Calculated properties

Task: estimate the RPBE result for NaTi₂CAs (P4mm) ([100] axis strained uniaxially by -1.2%).
Answer: calculated band gap 0.0 eV

Q: What does DFT-PBE give for Pb2SnTiO6 (R3m) (+2% biaxial strain in the (0001) plane)?
A: The calculated band gap is 2.4 eV.